Calculated properties

We ran PBEsol+DMFT on a neutral native C interstitial in Ni3C (P6_322, #182) (calculated in a cell of 24 atoms) and found that its largest lasting moment of a d shell in the paramagnet is 0.062 μB and its largest instantaneous moment of a d shell is 1.070 μB.
We ran PBEsol+DMFT on Ni2NdSb2 (P4/nmm, #129) and found that its largest lasting moment of a d shell in the paramagnet is 0.057 μB, its largest instantaneous moment of a d shell is 0.946 μB and its mass enhancement of the quasiparticles is 1.184.
When Nb2C (P-3m1, #164) is calculated with PBEsol+DMFT, the largest lasting moment of a d shell in the paramagnet is 0.093 μB and the largest instantaneous moment of a d shell is 1.682 μB.
When a neutral O vacancy (6-fold site) in Mg6NiO8 (Fm-3m) (60-atom cell) is calculated with PBEsol+DMFT, the largest lasting moment of a d shell in the paramagnet is 0.431 μB and the largest instantaneous moment of a d shell is 1.242 μB.
When Co incorporated on the Fe sublattice (8-fold site) in Fe5Ge3 (P6_3/mcm, #193) (1 out of 20) is calculated with PBEsol+DMFT, the largest lasting moment of a d shell in the paramagnet is 1.778 μB and the largest instantaneous moment of a d shell is 2.335 μB.
We ran PBEsol+DMFT on N incorporated on the O sublattice (site 7 of 8) in W2CuLaO8 (P-1, #2) (1 out of 16) and found that its largest lasting moment of a d shell in the paramagnet is 0.948 μB and its largest instantaneous moment of a d shell is 0.997 μB.
When WNbTa4 (P4/mmm, #123) is calculated with PBEsol+DMFT, the largest lasting moment of a d shell in the paramagnet is 0.145 μB, the largest instantaneous moment of a d shell is 1.728 μB and the mass enhancement of the quasiparticles is 1.021.
When Hf incorporated on the Sc sublattice (site 1 of 2) in TiSc2O5 (Cmc2_1, #36) (1 out of 12) is calculated with PBEsol+DMFT, the largest lasting moment of a d shell in the paramagnet is 0.926 μB and the largest instantaneous moment of a d shell is 1.395 μB.
When a neutral O vacancy (site 2 of 8) in Fe4La3CaO12 (Pm, #6) (calculated in a cell of 40 atoms) is calculated with PBEsol+DMFT, the largest lasting moment of a d shell in the paramagnet is 4.613 μB and the largest instantaneous moment of a d shell is 4.650 μB.
When RuTaSi(010) surface (P2_1/m, #11) (3.7 Å slab) is calculated with PBEsol+DMFT, the largest lasting moment of a d shell in the paramagnet is 0.118 μB, the largest instantaneous moment of a d shell is 1.526 μB and the mass enhancement of the quasiparticles is 1.067.
We ran PBEsol+DMFT on YNi4SnAl2 (C2/m) and found that its largest lasting moment of a d shell in the paramagnet is 0.063 μB, its largest instantaneous moment of a d shell is 0.960 μB and its mass enhancement of the quasiparticles is 1.169.
When a neutral Ga-on-vanadium antisite in GaRh2V (I4/mmm, #139) (calculated in a cell of 32 atoms) is calculated with PBEsol+DMFT, the largest lasting moment of a d shell in the paramagnet is 0.711 μB and the largest instantaneous moment of a d shell is 1.913 μB.
We ran PBEsol+DMFT on BaSrNiBiO6 (I-4m2) and found that its largest lasting moment of a d shell in the paramagnet is 0.232 μB, its largest instantaneous moment of a d shell is 1.260 μB and its mass enhancement of the quasiparticles is 1.429.
We ran PBEsol+DMFT on CrTi3CN3 (R3m, #160) and found that its largest lasting moment of a d shell in the paramagnet is 1.957 μB and its largest instantaneous moment of a d shell is 2.473 μB.
We ran PBEsol+DMFT on TiZr2Ge2 (P4/mbm, #127) and found that its largest lasting moment of a d shell in the paramagnet is 0.454 μB and its largest instantaneous moment of a d shell is 1.673 μB.
We ran PBEsol+DMFT on the (100) surface of TiPt7 (I4/mmm) (3.9 Å film) and found that its largest lasting moment of a d shell in the paramagnet is 0.031 μB, its largest instantaneous moment of a d shell is 1.534 μB and its mass enhancement of the quasiparticles is 1.010.